Compound & Case & Method & Net spin on all the C atoms [electrons] & Net spin on all the Ga atoms [electrons] & Net spin on all the Si atoms [electrons] \\
\hline
4H-SiC & complex of Si-site Ga and Si-site Ga, 4H, charge -1, S=1/2, pair of h-site Si positions, nearly Cs-symmetric & r2SCAN on HSE06 geometries & 0.92 & 0.05 & 0.03 \\